crystal; system; theory; remark; energy of the most stable bound configuration located relative to reactants at infinite separation [eV]; energy change from the most tightly bound state found to the separated products [eV]
HfF4(-111) surface; ligand transfer F* + Hhfac → hfac* + HF, which hands hfac to a top Hf atom (originally bonded to 6 F), simulation cell with a 1.78 nm² cross-section parallel to the surface; ωB97M-V//r²SCAN+rVV10; not checked against measurements; -1.60; 0.94